[r²SCAN] W2GeSi3 (P21/m): density of electronic states g(E) within roughly 0.4 eV on either side of the Fermi level = 0.127 states/eV per atom
[PBEsol] double perovskite Ba₂YOsO₆, substitutional Hf on the Y site, 1 in 4 (remark: not the ground state; doubtful): density of electronic states g(E) within roughly 0.4 eV on either side of the Fermi level = 0.220 states/eV per atom, spin polarization near the Fermi level = -3.00 %, net μ_spin per cell = 4.905 μB
[PBEsol] Mg₃ScZr₂ (C2/m, #12), neutral Sc on the Zr site (next to 5 Mg, 1 Sc and 6 Zr), 36-atom cell: density of electronic states g(E) within roughly 0.4 eV on either side of the Fermi level = 0.926 states/eV per atom
[r²SCAN] Sr₂Si₂S₅O (I4/mmm, #139): density of electronic states g(E) within roughly 0.4 eV on either side of the Fermi level = 0.333 states/eV per atom
[r²SCAN] Ti₃GaN₂ (P6₃/mmc, #194), substitutional C on the N site, 1 in 16: density of electronic states g(E) within roughly 0.4 eV on either side of the Fermi level = 0.464 states/eV per atom
[optB86b-vdW] HfTe₃ (P2₁/m, #11): density of electronic states g(E) within roughly 0.4 eV on either side of the Fermi level = 0.327 states/eV per atom
[r²SCAN] Hf₂MoPtSi₂ (Pmc2₁, #26), substitutional Sn on the Si site (site 1 of 2), 1 in 8: density of electronic states g(E) within roughly 0.4 eV on either side of the Fermi level = 0.532 states/eV per atom
[r²SCAN+D3(BJ)] MgScSe₂ (P3̄m1, #164), neutral Se self-interstitial, 36-atom cell: density of electronic states g(E) within roughly 0.4 eV on either side of the Fermi level = 0.262 states/eV per atom
[HISS] HfCu3 (Pmmn): density of electronic states g(E) within roughly 0.4 eV on either side of the Fermi level = 0.361 states/eV per atom
[PBEsol] SrCa₂LaIr (P2/m, #10), substitutional Rh on the Ir site, 1 in 6: density of electronic states g(E) within roughly 0.4 eV on either side of the Fermi level = 0.761 states/eV per atom
[HSE12s] MgTi (P4/nmm, #129), substitutional Sn on the Mg site, 1 in 18: density of electronic states g(E) within roughly 0.4 eV on either side of the Fermi level = 0.519 states/eV per atom
[PBEsol] IrPtSn₄ (P4/mmm, #123) (remark: doubtful): density of electronic states g(E) within roughly 0.4 eV on either side of the Fermi level = 0.297 states/eV per atom
[PBEsol] L12 Ni₃In, substitutional Be on the Ni site, 1 in 24: density of electronic states g(E) within roughly 0.4 eV on either side of the Fermi level = 1.144 states/eV per atom, spin polarization near the Fermi level = -16.24 %, net μ_spin per cell = 3.134 μB, largest single-site spin moment (m_max) = 0.215 μB
[r²SCAN] Fe₃Co₂PtNi₆ (Pmm2, #25), neutral Ni on the Fe site (next to 2 Co and 10 Ni), 48-atom cell: density of electronic states g(E) within roughly 0.4 eV on either side of the Fermi level = 0.618 states/eV per atom, spin polarization near the Fermi level = -54.31 %, net μ_spin per cell = 66.64 μB, largest single-site spin moment (m_max) = 3.179 μB
[PBEsol] Mg2ZrRh (P4mm): density of electronic states g(E) within roughly 0.4 eV on either side of the Fermi level = 0.702 states/eV per atom
[BEEF-vdW] Ba₅Au₂Ga (I4/mcm, #140): density of electronic states g(E) within roughly 0.4 eV on either side of the Fermi level = 1.081 states/eV per atom
[OFR2] Sr₉In₃O₂ (P3̄m1, #164), substitutional Ba on the Sr site (12-fold site), 1 in 18: density of electronic states g(E) within roughly 0.4 eV on either side of the Fermi level = 0.798 states/eV per atom
[OFR2] MgY₃O (R3̄m, #166): density of electronic states g(E) within roughly 0.4 eV on either side of the Fermi level = 0.700 states/eV per atom
[HSE06] Mg₃Au₂Zn₄ (C2/m, #12), substitutional Li on the Zn site (next to 2 Au, 6 Mg and 2 Zn), 1 in 16: density of electronic states g(E) within roughly 0.4 eV on either side of the Fermi level = 0.260 states/eV per atom
[PBEsol] Ba₉Bi₂AsO₃ (P3̄m1, #164): density of electronic states g(E) within roughly 0.4 eV on either side of the Fermi level = 0.509 states/eV per atom, mixing enthalpy with respect to Pm3̄m Ba₃BiO and Pm3̄m Ba₃AsO = 3.534 meV per atom
[vdW-DF3-opt2] Y₆In₂NO (Fm3̄m, #225), substitutional S on the N site, 25% S: density of electronic states g(E) within roughly 0.4 eV on either side of the Fermi level = 0.511 states/eV per atom
[HSE06] BaMg₂PtAu (I4mm, #107): density of electronic states g(E) within roughly 0.4 eV on either side of the Fermi level = 0.351 states/eV per atom
[r²SCAN+SOC] Sc₂ZrGaN (P4/mmm, #123), neutral Ga vacancy defect, 40-atom cell: density of electronic states g(E) within roughly 0.4 eV on either side of the Fermi level = 0.550 states/eV per atom
[HISS] TaNbMo₂ (P4/mmm, #123), substitutional Hf on the Ta site, 1 in 8: density of electronic states g(E) within roughly 0.4 eV on either side of the Fermi level = 0.667 states/eV per atom
[HSE06] La4PtSeTe2 (Imma): density of electronic states g(E) within roughly 0.4 eV on either side of the Fermi level = 0.548 states/eV per atom
[TPSS] V5Pt4Pd (P4/mmm): density of electronic states g(E) within roughly 0.4 eV on either side of the Fermi level = 0.857 states/eV per atom
[HSEsol] Fe4Al3B2 (P4/mmm), Si substituting for Al (next to 2 Al, 4 B and 8 Fe), 1 in 12: density of electronic states g(E) within roughly 0.4 eV on either side of the Fermi level = 0.147 states/eV per atom
[r²SCAN+SOC] B2 TiRu (Pm3̄m, #221), substitutional Ag on the Ti site, 1 in 16: density of electronic states g(E) within roughly 0.4 eV on either side of the Fermi level = 0.332 states/eV per atom
[r²SCAN+rVV10] MoNi₉Ga₂ (P4/mmm, #123), neutral Mo on the Ga site, 48-atom cell: density of electronic states g(E) within roughly 0.4 eV on either side of the Fermi level = 0.702 states/eV per atom
[HSE06] MnNi₆Zn (P6̄m2, #187), neutral Ni vacancy defect (site 2 of 2), 24-atom cell: density of electronic states g(E) within roughly 0.4 eV on either side of the Fermi level = 0.297 states/eV per atom, spin polarization near the Fermi level = -26.48 %, net μ_spin per cell = 23.65 μB, largest single-site spin moment (m_max) = 4.019 μB
[r²SCAN] MgLaCu2Si2 (C2/m), Ag substituting for Cu, 1 in 8: density of electronic states g(E) within roughly 0.4 eV on either side of the Fermi level = 0.342 states/eV per atom
[PBEsol] La₄CuO₇ (C2/m, #12), substitutional Hf on the La site (8-fold site), 12.5% Hf: density of electronic states g(E) within roughly 0.4 eV on either side of the Fermi level = 0.100 states/eV per atom